r2SCAN gives rhombohedral SrCd(CO3)2 [R-3, no. 148] a bulk modulus K of 85 GPa. HSE06 gives Ba2CuScO4 [P4/mmm] a calculated smallest direct band-gap energy Eg,dir of 3.53 eV and a calculated energy gap including spin-orbit interaction of 3.40 eV. the RPA on formation and cohesion (on r2SCAN's orbitals) gives orthorhombic Sc4ZnS2 [Cmcm, no. 63] a cohesive energy in the random-phase approximation of 4.46 eV atom⁻¹ and an E_f (RPA) of -1.27 eV atom⁻¹. r2SCAN+rVV10 gives rhombohedral YInTe2 [R-3m, no. 166] a magnetic moment per atom of 0.0 μB/atom. r2SCAN predicts that tetragonal Sn3Ge [P-4m2, no. 115] has a volume of 32 Å^3/atom. r2SCAN+rVV10 gives orthorhombic Ag2SiTe3 [Imm2, no. 44] a bulk modulus K of 47 GPa. HSE06 gives monoclinic CaV3O8 [C2/m, no. 12] (remark: the magnetic order is undecided) a largest site-resolved magnetic moment of 0.77 μ_B, a μ_0M_s of 0.07 T and an energy of the lowest non-ferromagnetic order relative to the ferromagnetic state of 0.0 meV per magnetic atom. r2SCAN+rVV10 gives a (10-1)-oriented monoclinic SnI2Cl2 surface [C2/c, no. 15] a surface formation energy of 0.1 J/m^2. r2SCAN gives tetragonal Ti6Al2N [I4/mmm, no. 139] a calculated energy band gap of 0.0 eV. r2SCAN gives a (10-17)-oriented rhombohedral Zr2Nb2C3 surface [R-3m, no. 166] a surface formation energy of 2.0 J/m^2. r2SCAN predicts that trigonal BaIn2Ge2 [P-3m1, no. 164] has a bulk modulus K of 46 GPa. PBEsol+DMFT at 600 K with a fixed double counting, paramagnetic gives shandite-type Pd3Tl2S2 a DMFT spectral gap in the paramagnetic state of 0.0 eV, a DMFT mass enhancement 1/Z of 1.07, a DMFT electronic specific heat coefficient per formula unit of 7.9 mJ/(mol K²), a largest unscreened (instantaneous) local moment along one axis within DMFT of 0.81 μ_B and a maximum persistent local moment μ_loc (one Cartesian component, paramagnetic DMFT) of 0.10 μ_B. r2SCAN gives a (3-2-12)-oriented rhombohedral Mn4Co3 surface [R-3, no. 148] a WF of 4.5 eV. r2SCAN gives orthorhombic Na2CuO2 [Cmc2_1, no. 36] a volume of 12 Å^3/atom. r2SCAN gives tetragonal Mn12Ge4N3 [P4/m, no. 83] a modulus of elasticity in shear of 48 GPa and a Young's modulus (Y) of 122 GPa. r2SCAN predicts that tetragonal Li8Bi2Te [I4/mmm, no. 139] has a volume of 20 Å^3/atom. r2SCAN+rVV10 predicts that tetragonal Ag3GeTe4 [I-42m, no. 121] has a volume of 31 Å^3/atom. r2SCAN+U+rVV10 gives tetragonal CrO(PO4) [P4/n, no. 85] a largest site-resolved magnetic moment of 0.83 μ_B, a μ_0M_s of 0.15 T and an energy of the lowest non-ferromagnetic order relative to the ferromagnetic state of 1 meV per magnetic atom. r2SCAN+rVV10 gives orthorhombic Mg2ZnTe3 [Cmc2_1, no. 36] a magnetic moment per atom of 0.0 μB/atom. PBEsol+DMFT at 600 K, paramagnetic predicts that Sr3Fe2O7 [I4/mmm] (double counting: following, bands: pbesol, kelvin: 600) has a DMFT spectral gap in the paramagnetic state of 0.0 eV, a maximum persistent local moment μ_loc (one Cartesian component, paramagnetic DMFT) of 3.75 μ_B and a largest unscreened (instantaneous) local moment along one axis within DMFT of 3.911 μ_B. derived from DFT (r2SCAN) gives tetragonal AgInSiSe4 [I-4, no. 82] a starting DFT (r2SCAN) gap for G0W0 of 1.73 eV. r2SCAN gives hexagonal InAlO3 [P6_3/mmc, no. 194] a volume of 11 Å^3/atom. r2SCAN gives Zr2Ir [I4/mcm] a volume of 20 Å^3/atom. rev-vdW-DF2 predicts that B1 lead(II) telluride has a magnetic moment per atom of 0.0 μB/atom. r2SCAN predicts that rhombohedral Mn3Co4Ga [R-3m, no. 166] has a volume of 12 Å^3/atom. r2SCAN+rVV10 predicts that the (210) surface of β-SeO2 [Pmc21] (remark: perhaps lowered by a distortion) has a surface formation energy of 0.4 J/m^2. PBEsol+DMFT at 600 K with a fixed double counting, paramagnetic predicts that trigonal Fe5Ge [P-3m1, no. 164] has a DMFT spectral gap in the paramagnetic state of 0.0 eV, a largest unscreened (instantaneous) local moment along one axis within DMFT of 2.62 μ_B and a maximum persistent local moment μ_loc (one Cartesian component, paramagnetic DMFT) of 2.34 μ_B. a learned potential, quasi-harmonic to first order, on a structure that the potential relaxed and DFT didn't predicts that chalcopyrite zinc silicon phosphide has a coefficient of linear thermal expansion parallel to c at 300 K (machine learning force field) of 2.4 10⁻⁶/K. Measurements on it find a linear thermal expansion coefficient of 1.5 10⁻⁶/K (chalcopyrite, along c, 298 K). r2SCAN predicts that monoclinic Mg2Te3O8 [C2/c, no. 15] has a magnetic moment per atom of 0.0 μB/atom. r2SCAN+rVV10 predicts that a (331)-oriented cubic In7Te surface [Fm-3m, no. 225] has a surface formation energy of 0.4 J/m^2. r2SCAN predicts that a (312)-oriented chalcopyrite CdSnSb2 surface has a surface formation energy of 0.5 J/m^2. HSE06 gives Na3BS3 [C2/c] a calculated energy band gap of 3.6 eV.